r2SCAN shifted to the HSE06 gap gives monoclinic LaMoO₄Br [#7] a long-wavelength refractive index of 2.14, an electronic dielectric constant of 4.59, a RI at 589 nm of 2.21, a Δn (long-wavelength limit) of 0.059, a Δn(589 nm) of 0.068 and an Abbe no. of 23.
r2SCAN+U predicts that triclinic K₄MnO₄ [#2] has a minimum manganese–oxygen bond distance d_min of 1.78 angstrom and a minimum potassium–oxygen bond distance d_min of 2.60 angstrom.
r2SCAN predicts that cubic FeIr₇ [#225] has a shear modulus G of 210 GPa, an E-modulus of 525 GPa, a Poisson's ratio of 0.25, a volumetric mass density of 20.7 g/cm3, a modulus of hydrostatic compression of 345 GPa and a universal anisotropy index A^U of 0.24.
r2SCAN shifted to the HSE06 gap predicts that beta-Bi₂O₃ has a calculated energy difference ΔE (absorption onset minus band gap) of 0.19 eV, an optical absorption edge at 10 μm⁻¹ (direct transitions only) of 3.76 eV, an α_direct at λ = 589 nm of 0.00 per μm and an ideal PCE at 0.5 μm absorber thickness (direct transitions only) of 6.6 %.